Calculated properties

Compound & Space group & System & Method & Result \\
\hline
TaIrSi & Pnma & neutral Ir-on-Si antisite, 24-atom cell & r²SCAN & mean outward NN displacement Δr around the defect 0.019 angstrom; largest displacement of a host atom 0.143 angstrom \\
(010)-oriented AgBaTe3V surface & P21/m, no. 11 & 8.5 Å thin film & MS1 & electron affinity χ 4.2 eV \\